Simulation summary

crystal	symmetry	case	theory	remark	work function [eV]
InCaF6	Fm-3m	(001) surface plane, 12.9 Å thick layer	DFT-LDA	doubtful	9.65
Zn2Ir2B	P4/mbm	(100) surface plane, 11.3 Å thick layer	HSE06 hybrid DFT	-	4.22
Ag5Pt	-	slab cut parallel to the (10-10) plane, approximately 13 Å in thickness, {11-20}-oriented with respect to the parent hexagonal axes	BLYP	-	3.88
AgInSn3	C2/m	(110) surface, 12.7 Å film	DFT-LDA	-	4.39